Computed values

Compound & Symmetry & System & Functional & Remark & Result \\
\hline
IrPTe & P2$_{1}$/c & (001) surface plane, thickness t = 12.1 Å & HSE06 & - & CBM depth below vacuum 4.50 eV \\
Zr$_{10}$Ga$_{3}$Bi$_{3}$ & P$\bar{6}$2m & neutral gallium vacancy, supercell of 32 atoms & PBEsol & - & density of states within about 0.4 eV of the Fermi energy 0.776 states/eV per atom \\
Zr$_{2}$PtSi$_{2}$ & P4/mbm & (100) surface plane, thickness t = 6.3 Å & PBEsol & - & surface energy σ 2.11 J/m² \\
BaIrNiCu & R3m & (11$\bar{2}$0) surface plane, thickness t = 4.2 Å & HISS & - & density of states within about 0.2 eV of the Fermi energy 0.271 states/eV per atom; spin polarisation of the electronic states near the Fermi level -1.18 %; highest spin magnetic moment among all atomic sites 0.943 μ_B \\
monoclinic SnHgCu$_{2}$SeS$_{3}$ & Cm & - & MACE-MPA-0 (machine-learned potential) & - & compression modulus 56 GPa \\
ZnGa$_{4}$As$_{4}$S & R3m & (11$\bar{2}$0) surface plane, thickness t = 7.9 Å & HISS+SOC & - & calculated minimum vertical band gap 2.363 eV \\
MgHfCuZn & F-43m & neutral Mg vacancy, 32-atom cell & r2SCAN & - & density of states within about 0.4 eV of the Fermi energy 0.359 states/eV per atom \\
Ti$_{2}$Co & I4/mcm & neutral titanium-on-cobalt antisite, Co-rich case, periodic cell with 24 atoms & r2SCAN & - & E$_{f}$ 2.15 eV \\
Rb$_{5}$CoTeO$_{2}$ & P4/mmm & cesium atom occupying a rubidium lattice site (10-fold site), 1 out of 20 & HSE06 & doubtful & calculated widest DOS gap near the Fermi level E$_{F}$ 1.855 eV \\
Pt$_{2}$AuZn$_{3}$ & P4/mmm & - & r2SCAN & - & a 2.871 Å; lattice constant c 10.68 Å; ρ$_{calc}$ 14.77 g/cc; average distance from each atom to its closest neighbor 2.671 Å; shortest interatomic contact 2.641 Å \\
CdHg$_{6}$Te$_{7}$ & R3m & neutral tellurium vacancy (site 2 of 7), 42-atom supercell, elemental reference states & PBEsol & - & E$_{f}$ 1.60 eV \\
Nb$_{2}$Ni & C2/m & - & HSE06 & - & calculated band gap E$_{g}$ 0.00 eV \\